Simulation summary

crystal  space group  system  theory  result  expt.
Co5Al4  I4/mmm  -  r²SCAN  density 6.50 g/cm³; ΔE vs. competing phases 35 meV/atom; cohesive energy E_c 4.67 eV atom⁻¹; density of states at the Fermi energy 0.41 per eV per atom  -
Fe11O16  Cmc21  -  r2SCAN+U  density 4.97 g/cm³; ΔE vs. competing phases 34 meV/atom  -
Mg2MnRuN4  P1  -  r²SCAN  density 5.77 g/cm³; ΔE vs. competing phases 50 meV/atom; cohesive energy E_c 4.58 eV atom⁻¹  -
Sc3HfIrPt3BiSb3  R3m  -  GGA-PBEsol  density 10.87 g/cm³; ΔE vs. competing phases 22 meV/atom  -
Ru2InSb5  P21  -  r2SCAN+rVV10  density 7.89 g/cm³; ΔE vs. competing phases 58 meV/atom; cohesive energy E_c 3.97 eV atom⁻¹; density of states at the Fermi energy 0.02 per eV per atom  -
BaRuI6  P-31m  -  r²SCAN  density 4.32 g/cm³; ΔE vs. competing phases 127 meV/atom; cohesive energy E_c 2.72 eV atom⁻¹  -
Y2ZnGeO6  Cc  -  r²SCAN  density 5.56 g/cm³; ΔE vs. competing phases 18 meV/atom; cohesive energy E_c 5.91 eV atom⁻¹  -
TiTaF7  C2/m  -  r2SCAN+U+rVV10  density 5.24 g/cm³; ΔE vs. competing phases 25 meV/atom  -
SrTi2H6  P21/m  -  r²SCAN  density 3.27 g/cm³; ΔE vs. competing phases 50 meV/atom; cohesive energy E_c 3.33 eV atom⁻¹; density of states at the Fermi energy 0.22 per eV per atom  -
V2OCl4  C2/m  -  r2SCAN+U+rVV10  density 3.07 g/cm³; ΔE vs. competing phases 60 meV/atom; density of states at the Fermi energy 0.29 per eV per atom  -
AgZrO3  P-1  -  r²SCAN  density 6.34 g/cm³; ΔE vs. competing phases 56 meV/atom; cohesive energy E_c 5.67 eV atom⁻¹; density of states at the Fermi energy 0.15 per eV per atom  -
GdBi3O6  I-42m  -  r2SCAN+rVV10  density 8.66 g/cm³; ΔE vs. competing phases 16 meV/atom; cohesive energy E_c 4.86 eV atom⁻¹  -
Li5Cu3Mn4O12  C2/m  -  r2SCAN+U  density 4.78 g/cm³; ΔE vs. competing phases -2 meV/atom  -
AlGe3N5  C2/m  -  r²SCAN  density 4.89 g/cm³; ΔE vs. competing phases 51 meV/atom; cohesive energy E_c 4.79 eV atom⁻¹  -
BaCaSn2Sb4  P21/m  -  r²SCAN  density 5.53 g/cm³; ΔE vs. competing phases 37 meV/atom; cohesive energy E_c 3.20 eV atom⁻¹; density of states at the Fermi energy 0.16 per eV per atom  -
MgCoC  P3m1  -  r²SCAN  density 3.81 g/cm³; ΔE vs. competing phases 62 meV/atom; cohesive energy E_c 4.62 eV atom⁻¹; density of states at the Fermi energy 0.46 per eV per atom  -
AgTiNbO5  I4/mmm  -  r²SCAN  density 4.80 g/cm³; ΔE vs. competing phases 137 meV/atom; cohesive energy E_c 5.94 eV atom⁻¹  -
calcium ferrite-type MgAl2O4  -  -  r²SCAN  density 3.95 g/cm³; cohesive energy E_c 6.06 eV atom⁻¹  MgAl2O4 (Fd-3m): density = 3.6 g/cm³, cohesive energy = 6.101 eV per atom
Cd2Sc2O5  P-3  -  r²SCAN  density 5.85 g/cm³; ΔE vs. competing phases 95 meV/atom; cohesive energy E_c 5.32 eV atom⁻¹  -
RhZn  Pm-3m  no spin  r²SCAN  density 10.50 g/cm³; cohesive energy E_c 3.89 eV atom⁻¹; density of states at the Fermi energy 0.467 per eV per atom  -
AgScZrTe4  P2/m  -  r2SCAN+rVV10  density 6.28 g/cm³; cohesive energy E_c 4.32 eV atom⁻¹; density of states at the Fermi energy 0.02 per eV per atom  -
FeMoO3  P-1  -  r2SCAN+U  density 5.85 g/cm³; ΔE vs. competing phases 76 meV/atom  -
SbNS2F6  C2/m  -  r2SCAN+rVV10  density 3.26 g/cm³; ΔE vs. competing phases 73 meV/atom; cohesive energy E_c 3.53 eV atom⁻¹  -
MnFe4SiB2  I4/mcm  -  r²SCAN  density 6.90 g/cm³; ΔE vs. competing phases 31 meV/atom; cohesive energy E_c 5.15 eV atom⁻¹; density of states at the Fermi energy 0.49 per eV per atom  -